We ran r2SCAN on Sn on Al's site in rhombohedral LaAlO3 (R-3c) (charge -1, atom: Sn with 6 O at 2.11 to 2.20 Å, part of the defect) and found that its ground-state Bader charge of Sn is 1.62 e.

When cleavage through a sheet of Sn on Cu sites in the (111) plane of Cu (Fm-3m) (18.09 Sn per nm² or 1 per primitive cell of the plane, neutral cell, cut between atomic planes 2.06 Å apart, with Sn on the relaxed surface after cleaving) is calculated with r2SCAN, the Sn Bader charge is 0.05 e, the shortest Sn-Sn interatomic distance is 2.527 Å and the vertical position of Sn with respect to the outermost host atom (positive outward) is 2.49 Å.

We ran r2SCAN on an additional tin atom in the amorphous Ru80P20 matrix (geometry-optimized from the largest cavities, site average) (remark: a learned potential made the glass) and found that its atoms-in-molecules (AIM) charge on Sn in its relaxed site is 0.68 e, its volume of the Bader basin of Sn at its resting site is 15.2 Å3, its Sn magmom, relaxed site is 0 Bohr magnetons and its first-neighbour distance of the Sn atom at its local energy minimum is 2.60 Å.